Simulation summary

With hybrid DFT (HSE06), we obtain for Ru₂ZnAl₃(110) surface (#123) (8.8 Å thick) a workfunction of 4.62 eV.

Calculations on PtNi₃Si₄(010) surface (#11) (5.1 Å thick) with r2SCAN+rVV10 yield a workfunction of 4.74 eV.

Calculations on BaCoRhGe₂(100) surface (#119) (6.1 Å thick) with DFT-LDA yield a workfunction of 3.18 eV.

Calculations on a thin (112̄0)-oriented layer of MgYPt₄Al₂ (roughly 9 angstroms thick, using the ordered phase's crystallographic axes, outermost magnesium atoms replaced by lithium) with DFT (PBEsol) yield a workfunction of 4.41 eV.

With DFT-LDA, we obtain for BaSr₄Ca₈(100) surface (#12) (6.3 Å thick) a workfunction of 1.48 eV.

With r2SCAN+SOC, we obtain for HfPdCuGa(110) surface (#216) (6.6 Å thick) a workfunction of 4.29 eV.

Calculations on the (100) surface of Hf2Nb3C2N3 (C2/m) (4.6 Å film) with MVS yield a workfunction of 4.74 eV.

With hybrid DFT (HSE06), we obtain for Cu₅Ge(100) surface (#12) (3.8 Å thick) (remark: doubtful) a workfunction of 3.96 eV.

Calculations on a thin (100)-oriented layer of Hf₄Ru₃Ir (parent-cubic {110} orientation, thickness of about 11 Å, with replacement of the outermost ruthenium by iron) with DFT (PBEsol) yield a workfunction of 4.35 eV.

With optB88-vdW, we obtain for a (001) film of La2Rh2Zn (about 12 Å thick (on the ordered crystal's own axes), with Pt for the outermost Rh) a workfunction of 3.39 eV.

Calculations on LaCoGeN(100) surface (#129) (9.6 Å thick) with v2-sregTM yield a workfunction of 3.20 eV.

With DFT (PBEsol), we obtain for YIrGa(001) surface (#62) (11.5 Å thick) a workfunction of 3.08 eV.

With MS-B86bl, we obtain for Ta₄WRu(110) surface (#123) (4.5 Å thick) a workfunction of 4.35 eV.

With vdW-DF, we obtain for a (110) film of Ru2Co2NiSi10 (about 9 Å thick (on the ordered crystal's own axes)) a workfunction of 4.77 eV.

Calculations on the (010) surface of Hf3Ti2In (Cmmm) (19.8 Å film) with hybrid DFT (HSE06) yield a workfunction of 3.90 eV.

With r2SCAN+rVV10, we obtain for the (100) surface of CaRh2Ge2 (I4/mmm) (8.2 Å film) a workfunction of 4.22 eV.

With DFT-LDA, we obtain for Ca₂MgRh₂(100) surface (#127) (13.9 Å thick) a workfunction of 3.22 eV.

Calculations on a thin (001)-oriented layer of MgYPd (≈13-Å-thick layer, indices in the ordered crystal's lattice basis) with hybrid DFT (HSE06) yield a workfunction of 3.08 eV.

Calculations on a thin (100)-oriented layer of K₂PdS₂ (ca. 9 Å thick) with HSE12s yield a workfunction of 2.53 eV.

Calculations on Mo₅Al₃(001) surface (#140) (6.6 Å thick) with DFT (PBEsol) yield a workfunction of 4.72 eV.

With hybrid DFT (HSE06), we obtain for a thin (112̄0)-oriented layer of Co₃Cu (~7 Å thick ({110} of the parent cubic lattice)) a workfunction of 4.38 eV.

With DFT (r2SCAN), we obtain for the (10-10) surface of Sc4AgIn2Ga (R-3m) (5.6 Å film) a workfunction of 3.69 eV.

Calculations on CaMgAgGa(110) surface (#216) (12.2 Å thick) with DFT (r2SCAN) yield a workfunction of 3.39 eV.

Calculations on V₂Pd(100) surface (#129) (7.4 Å thick) with r2SCAN+D3(BJ) (remark: doubtful) yield a workfunction of 3.96 eV.